DFT results

α-cristobalite SiO2(101) with 4.9 single silanols per nm², reaction Mo(CO)6 → Mo(CO)5* + CO, 1.63 nm² cell, gas at 10 Pa
functional: transition-state theory on HSE06-D3(BJ)//r2SCAN+rVV10
remark: r2SCAN+rVV10 missed its lab check on sticking probabilities
Arrhenius parameter E$_a$ for the rate constant from the adsorbed state at 250 °C: 1.32 eV
log10 k$_{fwd}$ (k$_{fwd}$ in s⁻¹, adsorbed reactant) at 250 °C: 0.2
log10 of the reverse rate constant in s⁻¹ at 250 °C: 5.8
log10 of the reaction probability per surface collision at 250 °C: -11.6

amorphous HfO$_2$ bearing 6.7 fluorine atoms per square nanometer, bis(cyclopentadienyl)ruthenium adsorbed, 1.19 nm² periodic slab, gas held at 10 Pa
functional: transition-state theory on r2SCAN+rVV10
remark: not checked against measurements; one patch of a glass that a learned potential made; the slab has a lower form
log10(equilibrium coverage) of the molecularly adsorbed species at 250 °C, as a fraction of sites and with reactions neglected: -2.9

bare TiN(100) surface, reaction Ru(EtCp)2 → C14H17Ru* + H* (by C-H scission, on the surface's metal atoms; Ru(EtCp)2 = bis(ethylcyclopentadienyl)ruthenium) at a full inhibitor layer of 2,2,6,6-tetramethyl-3,5-heptanedione (enol) (bound by Hthd → C11H19O2* + ½ H2; 1.7 per nm²), less one molecule per cell,, 1.78 nm² periodic slab, gas held at 10 Pa
functional: transition-state theory on rev-vdW-DF2//r2SCAN+rVV10
remark: not checked against measurements; a higher saddle may lie on the way; assumes that the H is carried off; no saddle was found; other bonds change too; the products lie above the transition state; with estimated vibrations
log10 of the net turnover frequency in s⁻¹ at 150 °C, neglecting competing reactions: -0.5
log10 of the net turnover frequency in s⁻¹ at 250 °C, neglecting competing reactions: -0.6
log10 of the net turnover frequency in s⁻¹ at 350 °C, neglecting competing reactions: -0.6

clean W(110) surface, reaction Mo(NtBu)2(NMe2)2 → Mo(NtBu)2(NMe2)* + NMe2* (Mo(NtBu)2(NMe2)2 = bis(tert-butylimido)bis(dimethylamido)molybdenum) at a full inhibitor layer of aniline (bound by aniline → C6H6N* + ½ H2; 2.7 per nm²), less one molecule per cell,, 1.48 nm² supercell
functional: r2SCAN+rVV10
remark: an unconfirmed saddle
q$_{Bader}$ of the reacting Mo atom at the transition state: 1.90 e
q$_{Bader}$ of the reacting N atom at the transition state: -1.20 e

Ru(0001), with a quarter layer of O in hcp hollows (2×2), reaction MoCl5 → MoCl4* + Cl* at a full inhibitor layer of aniline (bound by aniline → C6H6N* + ½ H2; 4.0 per nm²), 1.76 nm² cell, gas at 10 Pa
functional: transition-state theory on rev-vdW-DF2//r2SCAN+rVV10
remark: not checked against measurements; each molecule is taken to wait as the bound ion; from a constrained structure, not a true saddle; the top may be a constrained point on the way into the layer; with estimated vibrations
log10 of the reverse rate constant in s⁻¹ at 400 °C: 11.0